Computed values

| Compound | Space group | Case | Theory | Result |
|---|---|---|---|---|
| Ca$_3$Ag$_6$Sn$_5$Si | Fmm2 | - | PET-MAD-S 1.6 (machine-learned potential) | transverse speed of sound in a polycrystal 1.682 km/s; elastic Debye temperature 196.4 K |
| Hf$_2$TaGe$_6$(001) surface | C222 | d$_{slab}$ = 20.7 Å | r2SCAN | mean distance to the nearest neighbour 2.702 Å; distance between the film's outermost nuclei 18.52 Å; shortest distance between two atoms 2.679 Å |
| Al$_3$BNP$_3$ | Cm | - | PET-OMAD-S+D3(BJ) (machine-learned potential) | energy of formation -0.42 eV/atom |
| Ca$_3$LaY$_3$Te$_8$ | R$\bar{3}$m | - | r2SCAN+D3(BJ)-ATM | density of states within about 0.4 eV of the Fermi level 0.321 states/eV per atom |